DFT results

We ran r2SCAN+rVV10 on FrEuPS₄ (P2₁/m, No. 11) and found that its avg. Bader vol. (Fr) is 41.5 Å^3, its avg. Bader vol. (Eu) is 19.9 Å^3, its avg. Bader vol. (P) is 9.8 Å^3 and its avg. Bader vol. (S) is 30.4 Å^3.
We ran r²SCAN on GdCo₂SiC (Cmcm, No. 63) and found that its avg. Bader vol. (Gd) is 14.9 Å^3, its avg. Bader vol. (Co) is 12.3 Å^3, its avg. Bader vol. (Si) is 14.2 Å^3 and its avg. Bader vol. (C) is 11.5 Å^3.
We ran r2SCAN+rVV10 on Ni2RhTe6 (P-31m) and found that its avg. Bader vol. (Ni) is 12.6 Å^3, its avg. Bader vol. (Rh) is 17.8 Å^3 and its avg. Bader vol. (Te) is 27.7 Å^3.
When Zr₄CO (P2/m, No. 10) is calculated with r²SCAN, the avg. Bader vol. (Zr) is 18.6 Å^3, the avg. Bader vol. (C) is 14.4 Å^3 and the avg. Bader vol. (O) is 11.3 Å^3.